| Crystal | Space group | Case | Functional | Remark | Result |
|---|---|---|---|---|---|
| dissociation of adsorbed PF into adsorbed F and P on Ir(111) | - | - | rev-vdW-DF2 | this method missed its lab check | activation barrier from the adsorbed reactant 0.99 eV |
| O2 interstitial in amorphous In-Ga oxide with a cation ratio of In:Ga = 2:1 | - | at a void-edge site hosting molecular O2 (S = 1) at q = 0, neither O coordinated to a metal, E_F = E_C, O2 gas reference | r²SCAN | a learned potential made the glass; not checked against measurements, and a related check on crystals missed; without dispersion; one site in one model | formation energy (charge 0) 0.81 eV; formation energy (charge -1) 0.93 eV |
| W(110) (clean surface) | - | full inhibitor layer of octylphosphonic acid (bound by OctPO3H2 → PC8H18O3* + ½ H2), 1.48 nm² surface unit cell, packing density 5.4 molecules/nm² | optB88-vdW//r2SCAN+rVV10 | r2SCAN+rVV10 missed its lab check on layers' densities and losses; its electronic state is in doubt | mean reaction energy per molecule -3.30 eV; reaction energy of putting back the most weakly held molecule -3.05 eV |
| near-interface V_N in a pseudomorphic Al0.25Ga0.75N/GaN(0001) heterostructure | - | GaN (0001) Ga-face against Al0.25Ga0.75N, interface 1, 6.1 Å into Al0.25Ga0.75N, site bonded to 1 Al + 3 Ga | HSE06 | one site in one model; a metastable level; this method missed its lab check | transition level above valence band of GaN (+3/+2) 0.55 eV; transition level below conduction band of GaN (+3/+2) 2.66 eV; transition level above valence band of Al0.25Ga0.75N (+3/+2) 0.71 eV; transition level below conduction band of Al0.25Ga0.75N (+3/+2) 3.01 eV; transition level above valence band of GaN (+2/+1) 0.45 eV; transition level below conduction band of GaN (+2/+1) 2.76 eV |
| m-hafnium oxide | - | Ag_Hf, global-minimum configuration found for each charge state | DD-r2SCAN | not checked against measurements | relaxation volume (charge -3, Fermi level at the valence band top) 13.9 Å³; relaxation volume (charge -3, Fermi level at the conduction band bottom) 10.2 Å³; slope of the formation energy with tensile biaxial strain in the (001) plane (charge -3, Fermi level at the valence band top) -313 meV/%; slope of the formation energy with tensile strain under uniaxial stress along [100] (charge -3, Fermi level at the valence band top) -190 meV/% |
| amorphous InGaZnO4 of low density (5.53 g/cm³) | - | Zn atom (bonded to 4 O; 3.89 Å from the defect) at interstitial H (charge -1; as H on metal; nearest metals Zn at 1.6 Å, Zn at 1.7 Å, In at 3.2 Å, In at 3.4 Å and Zn at 3.4 Å) | HSE06 on r2SCAN geometries | such values missed their lab check; a learned potential made the glass; usually not the lowest form at this charge | quadrupole coupling C_Q of ⁶⁷Zn -28.4 MHz |
| 4H-silicon carbide | - | P_C-C_i complex, 4H polytype, charge +1, C1 symmetry, local vibrational mode: the 2nd highest of 2 | r²SCAN | may lie within the host's longitudinal optical band | harmonic wavenumber 966 cm-1 |
| P + Pb system (two neutral atoms in free space) | - | lowest-energy electronic solution found, vs. two non-interacting atoms | scalar-relativistic Hartree-Fock | not checked against measurements; lacks spin-orbit coupling, which matters here | interaction energy (1 Å apart) 150.0 eV; interaction energy (1.1 Å apart) 98.11 eV; interaction energy (1.2 Å apart) 65.43 eV; interaction energy (1.3 Å apart) 44.02 eV; interaction energy (1.4 Å apart) 29.55 eV; interaction energy (1.5 Å apart) 19.61 eV |
| the gas-phase reaction RuO4 + Si(OOH)(OSiH3)3 → RuO3(OOSi(OSiH3)3)(OH) | - | second reactant: a molecular model of a hydroperoxide; surface modeled: silica | ωB97X-D3(BJ) | - | activation entropy at 298 K and 1 bar (from separated reactants, singlet path) -183.2 J/(mol K); zero-point contribution to the activation enthalpy (from separated reactants, singlet path) -5.9 kJ/mol |
| amorphous indium gallium zinc oxide with an atomic ratio of In:Ga:Zn = 4:2:3 | - | O atom (bonded to 1 In, 1 Ga and 2 Zn; 3.54 Å from the defect) at interstitial H (charge -1; as a hydroxyl; nearest metals Zn at 2.4 Å, Zn at 2.6 Å, Ga at 2.7 Å, In at 2.8 Å and In at 2.8 Å) | r²SCAN | not checked against measurements; a learned potential made the glass; metals trap two of the electrons, and in HSE06 such forms are almost never as stable as charge +1; without the cell's charged background, about 0.2 eV higher per unit of positive charge; with the core hole its sign may differ | initial-state O 1s binding-energy shift (relative to its element's mean in the defect-free film) 0.04 eV; initial-state O 1s binding-energy shift (relative to the same atom without the defect) -0.19 eV |
| a parallel bilayer of WSi2N4 on MoSi2N4 in AbBcBbA BcCaCcB stacking | - | sites lettered from the bottom, anions in capitals, strained to a common lattice | rev-vdW-DF2 | not checked against measurements | valence band maximum relative to the vacuum above -5.345 eV; conduction band minimum relative to the vacuum above -3.704 eV |
| amorphous In-Ga-Zn oxide (In:Ga:Zn = 1:3:2) | - | O atom (bonded to 1 In and 2 Ga; 2.88 Å from the defect) at interstitial H (charge -1; as H on metal; nearest metals Zn at 1.9 Å, In at 1.9 Å, Ga at 2.6 Å, In at 2.8 Å and Zn at 2.8 Å) | HSE06 on r2SCAN geometries | such values missed their lab check; a learned potential made the glass; usually not the lowest form at this charge; includes a lasting rearrangement of the glass | quadrupole coupling C_Q of ¹⁷O 4.67 MHz |
| wurtzite ZnO with Mg on 50% of the cation sites, with the dopants confined to every second basal plane | - | stress-free, Zn24Mg24O48 cell, lowest unconstrained path found for polarization reversal in 48 formula units | LDA | not checked against measurements; its saddle is one of uniform reversal | switching barrier 31.7 meV per formula unit |
| gas-phase reaction e + AlCl(NH2) → NH2⁺ + AlCl + 2e | - | - | CCSD(T)//ωB97X-D3(BJ) | not checked against measurements | thermochemical threshold energy at 0 K 13.59 eV |
| elementary step MoF3* + * → MoF2* + F* on Mo(321) | - | - | harmonic transition-state theory on RPBE//rev-vdW-DF2 | - | log10 of the forward rate constant in s⁻¹ (200 °C) 13.0; log10 of the forward rate constant in s⁻¹ (300 °C) 13.1; log10 of the forward rate constant in s⁻¹ (400 °C) 13.1; log10 of the backward rate constant in s⁻¹ (300 °C, per site at unit coverages) 6.3 |
| reaction Al(dmap)* → Al* + dmap* on Ni(111) | - | dmap: 1-dimethylamino-2-propoxide | rev-vdW-DF2 | this method puts whole depositions too far uphill | reaction energy (each species adsorbed separately) 1.18 eV |
| amorphous Si3N4, surface groups: 4.3 NH2/nm² + 4.3 NH/nm² | - | reaction N-H* + Hf(NO3)4 → N-Hf(NO3)3* + HNO3 at a full inhibitor layer of acetylacetone (enol) (bound by Hacac + NH2* → C5H7O2* + NH3; 3.4 per nm²), less one molecule per cell,, 1.16 nm² periodic slab model | optB88-vdW//r2SCAN+rVV10 | not checked against measurements; from a constrained structure, not a true saddle; its edge-sharing tetrahedra may be unusually reactive; one patch of a glass that a learned potential made; the slab has a lower form; the true top may be higher | transition-state energy (relative to the separated reactants) 0.90 eV; activation barrier (from the adsorbed state) 2.73 eV; shift of the transition-state energy by the inhibitor (inhibited less uninhibited surface, each at its best site) 1.72 eV |
| wurtzite GaN doped with 8.33% In on the cation sites | - | fully relaxed, single Ga44In4N48 SQS | HSE06 | not checked against measurements | static permittivity perpendicular to c (at fixed strain) 9.49; static permittivity along c (at fixed strain) 10.55 |
| AlN (wurtzite), Mg content 16.7% and Zr content 16.7% of cation sites | - | (0001)-oriented film at -1% biaxial strain, single Al32Mg8Zr8N48 special quasirandom structure | r2SCAN+rVV10 | - | mean Bader charge of Al 2.49 e; mean Bader charge of Mg 1.69 e; mean Bader charge of Zr 2.28 e; mean Bader charge of N -2.32 e |
| O at an interstitial site in amorphous In-Ga oxide (In:Ga = 3:1 at. ratio) | - | site where it relaxes to a peroxide ion in the 0 charge state, with one O coordinated to In at 2.20 and 2.24 Å and the other to Ga at 1.89 Å and In at 2.14 Å | r²SCAN | a learned potential made the glass; not checked against measurements, and a related check on crystals missed; a single hole may be bound too weakly; one site in one model | effective correlation energy U -0.11 eV |
| TS for the homogeneous vapor-phase exchange of ligands that converts SiBr4 and AlH3 into SiHBr3 and AlH2Br | - | step 1 of 2 on the singlet surface | ωB97X-D3(BJ) | - | Si-Br distance (bond that the reaction breaks) 2.27 Å; Si-Br Mayer bond order (bond that the reaction breaks) 0.98; Al-H distance (bond that the reaction breaks) 1.61 Å; Al-H Mayer bond order (bond that the reaction breaks) 0.70; Si-H distance (bond that the reaction forms) 2.12 Å; Si-H Mayer bond order (bond that the reaction forms) 0.23 |
| Ru(0001) surface covered by a quarter monolayer of oxygen on hcp sites in a (2×2) pattern | - | reaction aniline → NHPh* + H* (by N-H scission, on the surface's metal atoms), 1.01 nm² periodic slab model | r2SCAN+rVV10 | not checked against measurements | reaction energy (from the separated reactants to the adsorbed products) -1.06 eV |
| gaseous Ti(OMe)4(NCMe) | - | NCMe: acetonitrile | PBE0-D3(BJ) | - | dipole moment 1.92 D; HOMO energy -7.62 eV; calculated HOMO-LUMO gap 6.85 eV; zero-point energy 559.4 kJ/mol; standard entropy at 298 K 633 J/(mol K); harmonic wavenumber of the strongest infrared band 1190 cm-1 |
| IrAl | Pm-3m | O interstitial migration, at the top of the highest barrier on the 3D diffusion pathway, 2 Al and 1 Ir neighboring O | r²SCAN | the real crystal is probably full of vacancies, unlike this ideal one; rough, from a coarse k-mesh | relaxation volume 12.4 Å³ |